DFT results

Crystal & Symmetry & Case & Method & Remark & Result \\
\hline
Y2FeIrGa4 & Amm2 & (110) surface, 8.9 Å film & r2SCAN & not the ground state & work function 3.93 eV \\
ordered SrTe0.75Se1.25 & P1 & - & r2SCAN & - & hole mass (harmonic mean over directions) 1.003 m_e; energy of mixing from SrSe2 and SrTe2 in the C2/c structure 18.03 meV/atom \\
CdInSbSe (11-20) & R3m & 9.0 Å slab & HSE06 & - & calculated band gap 1.73 eV \\
strontium tellurate (SrTeO4) & C2/c & neutral antisite Sr on the Te sublattice, supercell of 24 atoms & Hartree-Fock & - & net spin moment of the cell 4 μB; largest spin moment on one atom 0.935 μB \\
Cd3Hg2Te5 & Cm & As substituting for Te (site 2 of 5), 1 in 15 & r2SCAN & - & calculated widest gap near the Fermi level 0.462 eV; calculated gap between filled and empty levels 0.000 eV \\
Na3LiWO5 & P-1 & - & WC & - & calculated band gap 3.63 eV \\
Ta2Rh2In & I4/mmm & (101) surface, 9.3 Å film & HISS & - & density of states within about 0.2 eV of the Fermi level 0.525 states/eV per atom \\
WReSe4 & Pmmn & sheet, 3 layers & r2SCAN+D3(BJ) & - & density of states within about 0.2 eV of the Fermi level 0.408 states/eV per atom \\